First-principles data

With B3LYP-D4/C-PCM with no outer waters, we obtain for [CeF₇]3- (solvent: water) (capped octahedral, singlet) a shortest Ce–F bond length of 2.230 angstrom and a d_max(Ce–F) of 2.257 angstrom.

With B3LYP-D4/C-PCM with no outer waters, we obtain for aqueous-phase [CeF₄(H₂O)₂]− (spin doublet, distorted octahedral coordination) a shortest Ce–F bond length of 2.235 angstrom, a d_max(Ce–F) of 2.300 angstrom, a length of the shortest Ce–OH₂ bond of 2.757 angstrom and a longest Ce–O(aqua) distance of 2.811 angstrom.